Simulation summary

1. trigonal hafnium tantalum nitride HfTaN₂ [P-3m1, No. 164], Ti_Hf defect, 1-in-9 replacement: r2SCAN density of states within about 0.4 eV of the Fermi level 0.423 states/eV per atom
2. Ga7P2Sb5 [Cm], Sn substituting for Ga (site 1 of 7), 1 in 21: HSE06 calculated gap between filled and empty levels 0.000 eV